Relaxed structures from a DFT study of Au on Si's site at the Frank partial of vacancy type in Si (Fd-3m)

They can include metastable forms and reference structures, such as a clean host or a free molecule. Learned potentials proposed many of the starting structures, and made any amorphous part.

The defect in the dipole's cell (AuSi615, charge -1), relaxed in r2SCAN:
616
Lattice="21.269 -20.057 -2.2998 19.0102 20.057 1.6686 0 0 15.3992" pbc="T T T"
Si 34.017 -6.035 -0.568
Si 34.003 -3.634 -0.571
Si 29.583 -3.113 -0.577
Si 36.245 -2.786 -0.594
Si 36.225 -0.391 -0.598
Si 31.847 -7.053 -0.539
Si 22.993 -13.385 -0.356
Si 23.027 -11.033 -0.364
Si 29.713 -10.601 -0.445
Si 25.256 -10.16 -0.394
Si 25.291 -7.8 -0.398
Si 20.738 -7.298 -0.36
Si 27.482 -6.796 -0.437
Si 20.733 -4.991 -0.36
Si 27.513 -4.417 -0.428
Si 22.933 -4.218 -0.369
Si 18.61 -1.136 -0.377
Si 18.425 -17.278 -0.325
Si 20.702 -16.526 -0.337
Si 20.737 -14.175 -0.334
Si 16.179 -13.318 -0.295
Si 16.198 -10.956 -0.29
Si 18.48 -10.34 -0.326
Si 18.499 -8.021 -0.337
Si 14.021 -6.877 -0.293
Si 14.039 -4.543 -0.331
Si 16.346 -4.167 -0.348
Si 22.767 -1.938 -0.311
Si 24.877 -1.124 -0.251
Si 11.761 -9.71 -0.191
Si 11.731 -7.323 -0.162
Si 24.81 1.144 -0.174
Si 7.358 -6.052 -0.081
Si 7.391 -3.635 -0.038
Si 9.662 -2.886 -0.045
Si 0.56 0.391 0.035
Si 27.072 1.423 -0.048
Si 2.811 -0.382 0.052
Si 7.314 0.438 0.136
Si 9.55 -0.349 0.245
Si 30.414 0.498 1.111
Si 13.187 -1.366 1.271
Si 32.723 -0.419 1.306
Si 39.683 -0.38 1.317
Si 37.429 0.393 1.301
Si 30.581 2.977 1.349
Si 30.703 -6.317 1.383
Si 30.667 -3.89 1.393
Si 32.835 -2.862 1.354
Si 15.466 -1.138 1.425
Si 32.868 3.669 1.378
Si 32.914 6.085 1.416
Si 26.368 -13.26 1.54
Si 26.395 -10.885 1.526
Si 28.575 -9.886 1.485
Si 28.606 -7.5 1.482
Si 24.129 -7.137 1.535
Si 24.137 -4.807 1.542
Si 26.333 -3.868 1.525
Si 15.443 1.127 1.522
Si 28.557 7.361 1.489
Si 28.523 9.746 1.52
Si 21.855 -17.289 1.584
Si 24.115 -16.492 1.575
Si 17.313 -14.125 1.621
Si 24.139 -14.129 1.565
Si 19.591 -13.424 1.595
Si 19.623 -11.083 1.593
Si 21.877 -10.316 1.566
Si 15.112 -10.088 1.643
Si 21.902 -7.982 1.56
Si 15.111 -7.744 1.627
Si 17.401 -7.238 1.591
Si 17.425 -4.94 1.577
Si 19.644 -4.225 1.569
Si 12.968 -3.652 1.593
Si 19.627 -1.919 1.557
Si 26.179 -1.562 1.621
Si 21.773 -1.151 1.613
Si 17.552 1.948 1.594
Si 23.963 4.182 1.644
Si 26.268 4.565 1.638
Si 26.271 6.901 1.608
Si 21.791 8.037 1.649
Si 21.801 10.356 1.649
Si 24.083 10.979 1.615
Si 24.094 13.341 1.628
Si 12.839 -10.637 1.717
Si 21.726 1.149 1.667
Si 17.366 4.227 1.673
Si 12.778 4.419 1.737
Si 19.567 5.003 1.66
Si 19.552 7.31 1.672
Si 14.992 7.808 1.714
Si 15.019 10.169 1.721
Si 17.248 11.044 1.689
Si 17.272 13.397 1.693
Si 19.53 14.186 1.669
Si 19.554 16.537 1.681
Si 21.829 17.29 1.669
Si 8.414 -6.995 1.827
Si 10.659 -6.367 1.789
Si 10.664 -3.948 1.837
Si 27.856 0.143 1.811
Si 23.873 1.91 1.757
Si 12.803 6.797 1.755
Si 10.562 10.599 1.773
Si 3.972 -3.552 1.917
Si 6.244 -2.802 1.904
Si 10.695 3.144 1.934
Si 6.229 3.658 1.938
Si 6.24 6.052 1.913
Si 8.419 7.052 1.879
Si 6.192 -0.389 2.034
Si 3.953 0.405 1.987
Si 3.992 2.799 1.95
Si 10.569 0.678 2.226
Au 29.759 -0.752 3.143
Si 12.613 -0.117 3.138
Si 36.256 -2.786 3.244
Si 36.272 -0.391 3.202
Si 34.019 0.399 3.178
Si 31.848 -7.054 3.306
Si 34.021 -6.039 3.276
Si 34.018 -3.639 3.262
Si 29.501 -3.178 3.332
Si 34.007 2.819 3.289
Si 36.282 3.566 3.272
Si 29.712 -10.599 3.406
Si 27.457 -6.835 3.421
Si 27.499 -4.482 3.436
Si 16.465 -1.899 3.37
Si 14.232 1.584 3.441
Si 29.646 3.994 3.361
Si 29.631 6.405 3.392
Si 31.873 7.034 3.359
Si 18.428 -17.278 3.522
Si 20.703 -16.528 3.512
Si 20.736 -14.178 3.515
Si 22.991 -13.391 3.494
Si 23.022 -11.041 3.487
Si 18.487 -10.333 3.523
Si 25.248 -10.176 3.458
Si 18.506 -8.015 3.512
Si 25.278 -7.824 3.456
Si 20.745 -7.292 3.49
Si 20.744 -4.984 3.489
Si 14.04 -4.544 3.519
Si 16.346 -4.168 3.501
Si 22.948 -4.213 3.477
Si 22.828 -1.929 3.52
Si 18.608 -1.137 3.469
Si 18.561 1.163 3.521
Si 25.183 7.771 3.537
Si 25.175 10.116 3.531
Si 27.447 10.675 3.463
Si 16.192 -13.31 3.556
Si 16.206 -10.949 3.56
Si 14.021 -6.877 3.557
Si 24.959 -1.127 3.553
Si 20.705 1.932 3.579
Si 27.352 3.646 3.554
Si 13.979 3.868 3.636
Si 20.665 4.239 3.579
Si 16.168 4.82 3.608
Si 22.884 4.957 3.569
Si 16.161 7.147 3.629
Si 22.895 7.256 3.568
Si 18.388 7.995 3.602
Si 18.401 10.328 3.608
Si 20.656 11.098 3.58
Si 13.895 13.27 3.648
Si 20.678 13.438 3.587
Si 16.124 14.139 3.621
Si 22.956 14.141 3.561
Si 16.137 16.504 3.621
Si 18.399 17.3 3.608
Si 11.762 -9.71 3.659
Si 11.731 -7.323 3.689
Si 24.96 1.136 3.654
Si 11.666 7.492 3.692
Si 11.699 9.882 3.692
Si 13.876 10.891 3.651
Si 7.358 -6.052 3.768
Si 7.39 -3.634 3.811
Si 9.661 -2.885 3.804
Si 27.271 1.32 3.78
Si 9.56 6.321 3.803
Si 2.811 -0.382 3.9
Si 0.561 0.391 3.879
Si 7.366 2.874 3.867
Si 9.549 3.891 3.852
Si 7.311 0.439 3.984
Si 9.547 -0.348 4.093
Si 30.866 0.407 4.986
Si 13.186 -1.365 5.12
Si 37.433 0.393 5.142
Si 30.716 -3.937 5.188
Si 32.887 -2.861 5.189
Si 33.036 -0.416 5.153
Si 39.685 -0.378 5.162
Si 32.897 3.677 5.235
Si 28.578 -9.887 5.341
Si 28.615 -7.502 5.334
Si 30.73 -6.345 5.254
Si 15.465 -1.137 5.272
Si 30.651 2.909 5.25
Si 32.934 6.089 5.266
Si 28.561 7.359 5.338
Si 21.856 -17.288 5.435
Si 24.116 -16.492 5.426
Si 24.139 -14.129 5.416
Si 19.597 -13.42 5.447
Si 26.368 -13.26 5.392
Si 19.625 -11.082 5.444
Si 26.396 -10.885 5.378
Si 21.878 -10.316 5.417
Si 21.899 -7.983 5.413
Si 17.402 -7.237 5.44
Si 24.124 -7.141 5.388
Si 17.427 -4.939 5.425
Si 24.126 -4.813 5.401
Si 19.647 -4.223 5.415
Si 26.315 -3.878 5.374
Si 12.967 -3.652 5.442
Si 19.644 -1.917 5.391
Si 21.796 -1.153 5.439
Si 15.442 1.128 5.37
Si 17.55 1.949 5.44
Si 26.277 6.891 5.449
Si 28.524 9.745 5.37
Si 17.322 -14.12 5.473
Si 15.113 -10.089 5.492
Si 15.112 -7.745 5.476
Si 26.118 -1.58 5.517
Si 21.762 1.148 5.489
Si 17.366 4.227 5.52
Si 23.967 4.175 5.486
Si 26.27 4.552 5.471
Si 19.567 5.004 5.506
Si 19.551 7.311 5.52
Si 21.791 8.037 5.496
Si 21.801 10.357 5.498
Si 17.247 11.044 5.538
Si 24.082 10.979 5.463
Si 24.093 13.342 5.477
Si 17.272 13.397 5.54
Si 19.529 14.187 5.517
Si 19.554 16.538 5.528
Si 21.829 17.291 5.517
Si 12.839 -10.641 5.566
Si 10.658 -6.366 5.639
Si 23.921 1.897 5.558
Si 12.777 4.419 5.586
Si 12.802 6.797 5.604
Si 14.991 7.808 5.563
Si 15.019 10.169 5.569
Si 10.562 10.599 5.623
Si 8.413 -6.995 5.676
Si 10.663 -3.948 5.687
Si 8.418 7.054 5.73
Si 3.972 -3.551 5.766
Si 6.243 -2.801 5.753
Si 27.752 0.112 5.823
Si 3.953 0.406 5.837
Si 3.992 2.799 5.8
Si 10.694 3.144 5.783
Si 6.228 3.659 5.789
Si 6.239 6.053 5.763
Si 6.192 -0.388 5.884
Si 10.567 0.678 6.076
Si 29.776 -0.655 6.789
Si 12.611 -0.117 6.987
Si 34.034 -6.049 7.129
Si 34.037 -3.652 7.103
Si 29.606 -3.134 7.097
Si 36.276 -2.789 7.099
Si 36.357 -0.395 7.092
Si 34.146 0.41 7.066
Si 34.04 2.825 7.141
Si 36.304 3.573 7.127
Si 31.866 -7.075 7.167
Si 16.472 -1.898 7.212
Si 29.638 3.99 7.186
Si 29.627 6.403 7.243
Si 31.872 7.029 7.205
Si 22.997 -13.384 7.345
Si 23.029 -11.032 7.337
Si 29.715 -10.605 7.259
Si 25.258 -10.159 7.308
Si 25.293 -7.8 7.305
Si 20.737 -7.297 7.341
Si 27.483 -6.794 7.267
Si 20.732 -4.99 7.341
Si 27.52 -4.414 7.278
Si 16.347 -4.166 7.349
Si 22.931 -4.217 7.331
Si 18.619 -1.137 7.306
Si 14.231 1.584 7.289
Si 27.446 10.675 7.311
Si 18.442 -17.275 7.378
Si 20.712 -16.523 7.366
Si 20.742 -14.172 7.368
Si 16.185 -13.319 7.405
Si 16.2 -10.957 7.41
Si 18.481 -10.339 7.374
Si 18.499 -8.021 7.363
Si 14.021 -6.876 7.406
Si 14.04 -4.542 7.368
Si 22.775 -1.935 7.383
Si 24.887 -1.119 7.428
Si 18.576 1.164 7.357
Si 20.724 1.931 7.404
Si 27.335 3.673 7.404
Si 20.664 4.238 7.423
Si 22.882 4.953 7.41
Si 22.895 7.253 7.412
Si 25.184 7.767 7.378
Si 18.387 7.995 7.45
Si 25.175 10.114 7.377
Si 20.655 11.099 7.428
Si 20.678 13.438 7.436
Si 22.955 14.142 7.41
Si 11.761 -9.71 7.508
Si 11.731 -7.323 7.538
Si 24.864 1.148 7.535
Si 13.979 3.868 7.485
Si 16.168 4.82 7.456
Si 16.16 7.148 7.478
Si 11.667 7.491 7.543
Si 11.7 9.881 7.542
Si 18.401 10.328 7.456
Si 13.878 10.889 7.501
Si 13.898 13.267 7.494
Si 16.126 14.139 7.469
Si 16.142 16.504 7.466
Si 18.402 17.301 7.456
Si 7.356 -6.05 7.617
Si 7.389 -3.633 7.66
Si 9.66 -2.885 7.654
Si 2.811 -0.381 7.749
Si 0.562 0.391 7.729
Si 27.141 1.376 7.678
Si 7.365 2.874 7.717
Si 9.549 3.89 7.703
Si 9.56 6.321 7.654
Si 7.309 0.438 7.836
Si 9.547 -0.348 7.945
Si 30.738 0.358 8.784
Si 32.975 -0.42 8.93
Si 30.731 -3.883 9.035
Si 32.911 -2.861 9.029
Si 13.192 -1.365 8.967
Si 39.716 -0.38 9.031
Si 37.481 0.397 9.02
Si 30.721 -6.318 9.081
Si 15.473 -1.137 9.118
Si 30.621 2.905 9.069
Si 32.888 3.658 9.077
Si 32.921 6.077 9.114
Si 26.369 -13.257 9.242
Si 26.398 -10.881 9.227
Si 28.578 -9.881 9.188
Si 28.616 -7.491 9.18
Si 24.125 -7.137 9.236
Si 24.126 -4.81 9.246
Si 26.316 -3.861 9.22
Si 19.617 -1.92 9.248
Si 15.448 1.128 9.212
Si 28.555 7.363 9.185
Si 28.522 9.748 9.22
Si 21.858 -17.288 9.29
Si 24.117 -16.491 9.278
Si 17.317 -14.123 9.323
Si 24.14 -14.127 9.267
Si 19.594 -13.422 9.296
Si 19.623 -11.083 9.294
Si 21.877 -10.315 9.266
Si 15.108 -10.092 9.342
Si 21.899 -7.983 9.261
Si 15.108 -7.748 9.326
Si 17.397 -7.24 9.29
Si 17.42 -4.942 9.276
Si 19.638 -4.226 9.268
Si 12.969 -3.651 9.291
Si 21.759 -1.15 9.3
Si 17.559 1.948 9.278
Si 23.953 4.186 9.339
Si 26.257 4.569 9.321
Si 26.268 6.904 9.3
Si 21.79 8.036 9.341
Si 21.8 10.356 9.345
Si 24.081 10.98 9.309
Si 24.092 13.343 9.325
Si 12.835 -10.643 9.415
Si 26.077 -1.571 9.371
Si 21.709 1.151 9.352
Si 23.851 1.915 9.434
Si 17.366 4.226 9.368
Si 12.778 4.419 9.437
Si 19.566 5.003 9.353
Si 19.551 7.311 9.367
Si 14.993 7.807 9.413
Si 15.02 10.168 9.419
Si 17.249 11.043 9.388
Si 17.274 13.397 9.39
Si 19.53 14.187 9.367
Si 19.555 16.538 9.378
Si 21.83 17.291 9.367
Si 8.412 -6.99 9.524
Si 10.658 -6.365 9.488
Si 10.664 -3.946 9.536
Si 12.803 6.797 9.455
Si 10.57 10.584 9.484
Si 3.97 -3.552 9.618
Si 6.242 -2.802 9.604
Si 10.696 3.143 9.633
Si 6.228 3.657 9.64
Si 6.239 6.051 9.614
Si 8.419 7.05 9.582
Si 6.187 -0.389 9.736
Si 27.695 0.134 9.673
Si 3.946 0.405 9.691
Si 3.99 2.798 9.651
Si 10.572 0.677 9.926
Si 29.715 -0.667 10.64
Si 12.62 -0.116 10.835
Si 36.273 -2.787 10.947
Si 36.312 -0.392 10.919
Si 34.078 0.406 10.885
Si 31.855 -7.047 11.008
Si 34.032 -6.043 10.976
Si 34.038 -3.646 10.96
Si 29.589 -3.135 10.953
Si 34.026 2.822 10.989
Si 36.296 3.569 10.975
Si 29.621 3.981 11.027
Si 29.715 -10.599 11.106
Si 27.481 -6.794 11.115
Si 27.509 -4.414 11.126
Si 16.463 -1.899 11.067
Si 14.242 1.583 11.137
Si 29.622 6.401 11.083
Si 31.866 7.025 11.053
Si 18.424 -17.279 11.23
Si 20.702 -16.527 11.216
Si 20.736 -14.176 11.217
Si 22.993 -13.386 11.194
Si 23.027 -11.033 11.187
Si 18.479 -10.341 11.223
Si 25.256 -10.16 11.157
Si 18.497 -8.022 11.212
Si 25.291 -7.8 11.153
Si 20.736 -7.298 11.19
Si 20.731 -4.991 11.189
Si 14.038 -4.544 11.218
Si 16.344 -4.168 11.2
Si 22.931 -4.216 11.178
Si 22.754 -1.936 11.232
Si 18.606 -1.136 11.166
Si 18.549 1.164 11.214
Si 27.317 3.681 11.25
Si 25.175 7.779 11.228
Si 25.171 10.123 11.226
Si 27.444 10.682 11.158
Si 16.181 -13.32 11.255
Si 16.198 -10.958 11.259
Si 14.019 -6.877 11.256
Si 24.859 -1.113 11.284
Si 20.689 1.935 11.267
Si 13.982 3.866 11.335
Si 20.656 4.241 11.275
Si 16.171 4.819 11.306
Si 22.872 4.962 11.263
Si 16.162 7.147 11.329
Si 22.889 7.261 11.264
Si 18.389 7.994 11.3
Si 18.401 10.328 11.307
Si 20.656 11.098 11.278
Si 13.905 13.264 11.349
Si 20.677 13.438 11.287
Si 16.133 14.136 11.323
Si 22.955 14.141 11.261
Si 16.15 16.5 11.321
Si 18.409 17.3 11.31
Si 11.759 -9.71 11.356
Si 11.73 -7.323 11.387
Si 24.83 1.153 11.383
Si 11.67 7.486 11.397
Si 11.706 9.874 11.4
Si 13.881 10.886 11.354
Si 7.357 -6.051 11.468
Si 7.39 -3.634 11.511
Si 9.661 -2.885 11.504
Si 27.104 1.389 11.531
Si 9.562 6.318 11.505
Si 2.811 -0.382 11.613
Si 0.562 0.391 11.602
Si 7.366 2.873 11.567
Si 9.55 3.888 11.553
Si 7.311 0.438 11.684
Si 9.549 -0.349 11.792
Si 30.714 0.379 12.606
Si 13.189 -1.364 12.82
Si 32.94 -0.416 12.776
Si 30.715 -6.311 12.935
Si 30.717 -3.872 12.899
Si 32.897 -2.857 12.879
Si 39.666 -0.379 12.886
Si 37.402 0.392 12.881
Si 30.609 2.919 12.913
Si 32.879 3.659 12.926
Si 28.578 -9.881 13.035
Si 28.614 -7.491 13.028
Si 15.468 -1.137 12.974
Si 32.916 6.078 12.964
Si 28.549 7.372 13.025
Si 21.855 -17.289 13.136
Si 24.115 -16.491 13.126
Si 24.14 -14.128 13.116
Si 19.588 -13.426 13.146
Si 26.368 -13.257 13.09
Si 19.62 -11.086 13.143
Si 26.397 -10.881 13.076
Si 21.875 -10.317 13.115
Si 21.897 -7.984 13.11
Si 17.398 -7.24 13.14
Si 24.124 -7.138 13.084
Si 17.421 -4.942 13.126
Si 24.125 -4.809 13.094
Si 19.64 -4.226 13.118
Si 26.313 -3.858 13.071
Si 12.968 -3.651 13.142
Si 19.617 -1.92 13.103
Si 15.445 1.128 13.071
Si 17.553 1.948 13.143
Si 26.261 6.917 13.145
Si 28.519 9.754 13.063
Si 17.308 -14.128 13.173
Si 15.109 -10.09 13.191
Si 15.108 -7.746 13.176
Si 26.06 -1.568 13.213
Si 21.76 -1.15 13.159
Si 21.693 1.15 13.202
Si 17.366 4.227 13.222
Si 23.945 4.189 13.189
Si 26.244 4.586 13.165
Si 19.566 5.004 13.209
Si 19.551 7.311 13.221
Si 21.79 8.038 13.197
Si 21.8 10.357 13.198
Si 17.25 11.043 13.241
Si 24.081 10.98 13.164
Si 24.092 13.342 13.177
Si 17.274 13.396 13.245
Si 19.531 14.186 13.221
Si 19.554 16.537 13.234
Si 21.829 17.291 13.222
Si 12.836 -10.64 13.264
Si 10.659 -6.366 13.338
Si 23.83 1.918 13.285
Si 12.78 4.415 13.287
Si 12.806 6.792 13.307
Si 14.994 7.806 13.264
Si 15.021 10.168 13.273
Si 10.564 10.601 13.326
Si 8.414 -6.994 13.376
Si 10.663 -3.947 13.386
Si 8.42 7.053 13.43
Si 3.973 -3.553 13.468
Si 6.245 -2.802 13.454
Si 27.665 0.145 13.503
Si 3.959 0.406 13.542
Si 3.994 2.799 13.502
Si 10.696 3.141 13.483
Si 6.23 3.659 13.489
Si 6.241 6.053 13.463
Si 6.196 -0.39 13.586
Si 10.569 0.676 13.775
Si 29.688 -0.621 14.464
Si 12.614 -0.118 14.688
Si 33.945 0.396 14.795
Si 34.001 2.818 14.845
Si 36.279 3.562 14.826
Si 16.466 -1.898 14.921
Si 29.606 4.021 14.862
Si 29.614 6.424 14.924
Si 31.864 7.03 14.903
Si 14.234 1.582 14.992
Si 27.446 10.675 15.012
Si 18.56 1.164 15.073
Si 20.705 1.933 15.133
Si 27.308 3.707 15.086
Si 20.661 4.24 15.13
Si 22.879 4.959 15.122
Si 22.893 7.258 15.118
Si 25.181 7.772 15.087
Si 25.174 10.117 15.081
Si 20.656 11.097 15.13
Si 20.679 13.437 15.138
Si 22.957 14.14 15.112
Si 13.981 3.865 15.187
Si 16.17 4.819 15.159
Si 16.162 7.146 15.18
Si 11.668 7.491 15.242
Si 18.389 7.994 15.152
Si 11.701 9.882 15.243
Si 18.402 10.327 15.159
Si 13.877 10.891 15.204
Si 13.895 13.271 15.203
Si 16.124 14.141 15.174
Si 16.135 16.506 15.179
Si 18.397 17.3 15.164
Si 7.367 2.874 15.417
Si 9.55 3.889 15.402
Si 9.562 6.32 15.353
